Calculated properties

Formula; Case; Theory; Remark; Out-of-plane electric field in the film (negative if it opposes the polarization) [MV/cm]
MFM capacitor of tetragonal (P4mm) PbTiO3 (001) with its Ni-terminated NiAl(001) top and bottom electrodes shorted; 16 cation-plane slab terminated by TiO2 at the bottom and PbO at the top, NiAl electrodes (CsCl structure type) strained in-plane to the film, abrupt interfaces, single domain, P down (toward the bottom interface); LDA on r2SCAN+rVV10 geometries; "not checked against measurements; carriers spilled into the film in r2SCAN+rVV10, so barriers and fields reflect a pinned band edge, not the interface"; -3.9
shorted thin-film capacitor of wurtzite-structured Al0.67Sc0.33N(0001) with Ti-terminated TiN(111) as top and bottom electrodes; 8 cation planes, ordered zigzag-chain alloy, strained rock-salt TiN (film lattice), abrupt monodomain, Ta replacing the metal of the top electrode's first plane, P away from the top interface; RPBE on r2SCAN+rVV10 geometries; "not checked against measurements; the electrode is strained by up to 5.6%; an electrode reconstructed"; 5.5
w-Al0.86B0.14N(0001) capacitor (Pt(111) electrodes, shorted, V = 0); 8 cation layers thick, ordered alloy with minority cations in zigzag chains, fcc Pt strained to match the film, abrupt interfaces, single domain; LDA on r2SCAN+rVV10 geometries; "not checked against measurements; an electrode reconstructed"; -0.4
WZ Ga0.67Sc0.33N(0001) between B-terminated TiB2(0001) plates with no voltage across them; 8 cation planes thick, ordered alloy with zigzag chains of the rarer cation, AlB2-type TiB2 strained to fit the film, single domain; RPBE on r2SCAN+rVV10 geometries; "not checked against measurements; the electrode is strained by up to 5.3%; an electrode reconstructed; an interface reacted"; 4.8
short-circuited Ir(001)/KNbO3(001)/Ir(001) capacitor with a tetragonal P4mm film; single-domain slab of 16 cation layers, bottom plane NbO2, top plane KO, fcc Ir constrained to the slab's in-plane lattice, abrupt contacts, initially downward polarization spontaneously reversed to upward; TASK on r2SCAN+rVV10 geometries; "not checked against measurements; sensitive to the k-mesh; a band edge is near the Fermi level in r2SCAN+rVV10, so carriers may spill into the film"; -1.0
MFM capacitor at V = 0 (film: Pca21 Hf0.5Zr0.5O2 (111), both electrodes: Re (0001)); abrupt monodomain MFM stack, ordered alloy of 6 cation layers, hcp Re strained to the ferroelectric's lattice, P with respect to cubic fluorite; r2SCAN+rVV10; not checked against measurements; 1.1
MFM capacitor at V = 0 (film: Pca21 Hf0.5Zr0.5O2 (001), both electrodes: Mo (110)); 8 cation planes thick, ordered alloy, bcc Mo strained to fit the film, abrupt single-domain model, polarization counted from cubic fluorite, with 1/2 O removed and 1/2 F added for each outermost cation at its top interface, polarized away from the top interface; r2SCAN+rVV10; not checked against measurements; 0.1
short-circuited metal-ferroelectric-metal capacitor of P4mm PbTiO3(001) with RuO2-terminated SrRuO3(001) as the metal; film of 17 cation layers ending in PbO, SrRuO3 (cubic perovskite) electrodes matched to the film's in-plane lattice, ideal abrupt monodomain model, Ca substituted for every terminal cation at the top interface, polarized toward the bottom interface; r2SCAN+rVV10; "not checked against measurements; sensitive to spin; a band edge is near the Fermi level in r2SCAN+rVV10, so carriers may spill into the film"; -4.4